crystal, symmetry, case, functional, result
(010) Zr2N2O surface, "C2/m, No. 12", 4.3 Å thick film, DFT-HSE06, theoretical minimum direct band gap 3.539 eV
CdHg4Zn3Te8, Cmm2, "neutral Zn vacancy (site 1 of 2), 32-atom cell", DFT-r2SCAN, "avg. 1NN radial relaxation around the defect (+ outward, − inward) -0.137 Å; largest atomic shift in the host crystal 0.163 Å"
TiPd2, I4/mmm, "Sn substituting for Pd, 1 in 18", PET-OMAD-S (machine-learned potential), ΔE_sub -0.2 eV
CaAg2Sn, Pmmn, "(001) surface, 10.6 Å film", DFT-PBEsol, mean distance to the closest neighbouring atom 2.906 Å; z_max − z_min of the slab's atomic positions 8.682 Å; minimum interatomic distance 2.795 Å